Computed values

[DFT-r2SCAN] cadmium indium telluride (Cd₇In₂Te₁₀) (C2): electronic permittivity by r2SCAN = 7.87